r²SCAN run on C (space group Fd-3m), intrinsic stacking fault on (111), under 3% compressive strain along the plane's normal, counting the work against that constant stress (remark: not checked against measurements) finished: planar fault energy = 548 mJ/m²
r²SCAN run on a-InGaZnO4 at a low density of 4.75 g/cm³, O atom (bonded to 2 In and 1 Ga; to 2 In and 2 Ga without the defect; 2.66 Å from the defect) at an O vacancy holding two H (charge +2; as one H on metal and a hydroxyl; the missing O was bonded to 1 In, 1 Ga and 1 Zn; nearest metals Ga at 1.8 Å, In at 2.1 Å, Zn at 2.6 Å, Ga at 3.1 Å and Zn at 3.8 Å) (remark: not checked against measurements; a learned potential made the glass; without the cell's charged background, about 0.2 eV higher per unit of positive charge; with the core hole its sign may differ) finished: O 1s BE shift (initial state only) vs. mean O BE of the defect-free film = 0.36 eV, O 1s binding energy shift in the initial-state approximation, relative to the same atom without the defect = 0.01 eV
r2SCAN+rVV10 run on amorphous HfO2 with 6.7 OH per nm², surface Hf atom (bonded to 6 O, and to N of the adsorbate; 3.8 Å below the adsorbate-free surface's top heavy atom) beside intact adsorbed benzotriazole, coverage 0.84 per nm² (remark: one small patch, and a learned potential made the glass) finished: length of the shortest hafnium–oxygen bond = 2.01 Å, max. Hf-O bond distance = 2.27 Å, hafnium–nitrogen bond distance to the adsorbate = 2.59 Å
HSE06 run on Sn4RhLi (space group I4/mcm), geometry optimized at the r²SCAN level finished: Fermi velocity averaged over the Fermi surface = 8.54 ×10⁵ m/s